Calculated properties

| Compound | Symmetry | Case | Functional | Remark | Result |
|---|---|---|---|---|---|
| α-bismuth tetratitanate | - | temperature: 300 | Boltzmann equation in the hybrid HSE06 | - | HSE06-BTE ⟨κ$_l$⟩ at room temperature 2.75 W m⁻¹ K⁻¹; min. principal κ$_L$ (300 K, BTE, HSE06) 2.25 W m⁻¹ K⁻¹; κ$_L$ anisotropy (max/min) at room temperature from the HSE06 phonon BTE 1.45; mean relative phonon linewidth at room temperature (HSE06) 3.8 %; proportion of κ$_{lat}$ carried by interband phonon tunnelling at room temperature in HSE06 33 % |
| AlVO4 | Cmm2 | temperature: 300 | Boltzmann equation in the hybrid HSE06 | - | HSE06-BTE ⟨κ$_l$⟩ at room temperature 15.10 W m⁻¹ K⁻¹; phonon thermal conductivity κ$_{ph}$ at room temperature in the direction of poorest heat conduction, calculated with HSE06 10.9 W m⁻¹ K⁻¹; κ$_L$ anisotropy (max/min) at room temperature from the HSE06 phonon BTE 1.76; mode-averaged relative phonon linewidth ⟨Γ/ω⟩ (HSE06 + BTE, 300 K) 2.15 %; relative coherence contribution to the lattice thermal conductivity at room temperature (BTE, HSE06) 3.29 % |
| lanthanum selenite | P-1 | temperature: 300 | Boltzmann equation in the hybrid HSE06 | - | HSE06-BTE ⟨κ$_l$⟩ at room temperature 1.04 W m⁻¹ K⁻¹; min. principal κ$_L$ (300 K, BTE, HSE06) 0.83 W m⁻¹ K⁻¹; κ$_L$ anisotropy (max/min) at room temperature from the HSE06 phonon BTE 1.51; mean relative phonon linewidth at room temperature (HSE06) 4.7 %; proportion of κ$_{lat}$ carried by interband phonon tunnelling at room temperature in HSE06 34 % |
| LiAlGeSi$_6$As$_2$ | P3m1 | temperature: 300 | Boltzmann equation in the hybrid HSE06 | - | HSE06-BTE ⟨κ$_l$⟩ at room temperature 25.70 W m⁻¹ K⁻¹; phonon thermal conductivity κ$_{ph}$ at room temperature in the direction of poorest heat conduction, calculated with HSE06 3.14 W m⁻¹ K⁻¹; κ$_L$,max/κ$_L$,min (HSE06, 300 K) 11.8; mean relative phonon linewidth at room temperature (HSE06) 0.5 %; relative coherence contribution to the lattice thermal conductivity at room temperature (BTE, HSE06) 0.53 % |
| ZnIn3SnP5 | C222 | temperature: 300 | Boltzmann equation in the hybrid HSE06 | - | HSE06-BTE ⟨κ$_l$⟩ at room temperature 35.11 W m⁻¹ K⁻¹; min. principal κ$_L$ (300 K, BTE, HSE06) 30.93 W m⁻¹ K⁻¹; κ$_L$ anisotropy (max/min) at room temperature from the HSE06 phonon BTE 1.22; mean relative phonon linewidth at room temperature (HSE06) 0.3 % |
| CoRh$_3$O$_6$ | R3 | temperature: 300 | Boltzmann equation in the hybrid HSE06 | - | HSE06-BTE ⟨κ$_l$⟩ at room temperature 64.73 W m⁻¹ K⁻¹; min. principal κ$_L$ (300 K, BTE, HSE06) 63.28 W m⁻¹ K⁻¹; κ$_L$ anisotropy (max/min) at room temperature from the HSE06 phonon BTE 1.07; mode-averaged relative phonon linewidth ⟨Γ/ω⟩ (HSE06 + BTE, 300 K) 0.40 %; relative coherence contribution to the lattice thermal conductivity at room temperature (BTE, HSE06) 0.00 % |
| Mg$_3$NiO$_4$ | Pm-3m | temperature: 300, grain: 20 | Boltzmann equation in the hybrid HSE06 | without scattering by spins | HSE06-BTE ⟨κ$_l$⟩ at room temperature 38.85 W m⁻¹ K⁻¹; min. principal κ$_L$ (300 K, BTE, HSE06) 38.85 W m⁻¹ K⁻¹; κ$_L$ anisotropy (max/min) at room temperature from the HSE06 phonon BTE 1.00; isotropically averaged κ$_{ph}$ for 20 nm grains at room temperature at the HSE06 level 10.0 W m⁻¹ K⁻¹ |
| TiOS | I4/m | temperature: 300 | Boltzmann equation in the hybrid HSE06 | - | HSE06-BTE ⟨κ$_l$⟩ at room temperature 3.27 W m⁻¹ K⁻¹; min. principal κ$_L$ (300 K, BTE, HSE06) 2.43 W m⁻¹ K⁻¹; κ$_L$ anisotropy (max/min) at room temperature from the HSE06 phonon BTE 2.04; mode-averaged relative phonon linewidth ⟨Γ/ω⟩ (HSE06 + BTE, 300 K) 5.70 %; relative coherence contribution to the lattice thermal conductivity at room temperature (BTE, HSE06) 17.00 % |